Computed values

compound & theory & result \\
\hline
substitutional In on Si site 22, coordinated by 8 Ti and 2 Si, on the film side of the interface between Si and amorphous Ti$_{0.50}$Si$_{0.50}$ (wide sample 4) & a tunnelling model on HSE06 + SOC & log10 of the contact resistivity in Ω cm² -8.04 \\
a-Ni$_{0.50}$Si$_{0.50}$/Si (contact sample 4, dopant: Sb_Si, plane 2, site 2, NN: 4 Si) & a tunnelling model on r2SCAN (VASP, relaxed) & log10 of the contact resistivity in Ω cm² -9.22 \\
a-Ni$_{0.50}$Si$_{0.50}$/Si (contact sample 4, dopant: In_Si, plane 3, site 2, NN: 4 Si) & r2SCAN (VASP, relaxed, spin orbit: False) & segregation energy from the bulk -0.414 eV; shift of the electron barrier 0.147 eV; volume added by the dopant 5.72 Å³ \\
oxygen on +7%-strained Cd_ML/Ir(111) & the mean of r2SCAN and BEEF-vdW & O adsorption energy at 1/4 ML -0.922 eV; O adsorption energy from 1/4 to 1/2 ML -0.32 eV; O adsorption energy from 1/2 to 1 ML 1.28 eV; change in work function at 1/4 ML 1.2 eV; upright O vibration at 1/4 ML 408 cm⁻¹; energy of swapping the top two layers under oxygen 0.25 eV/atom \\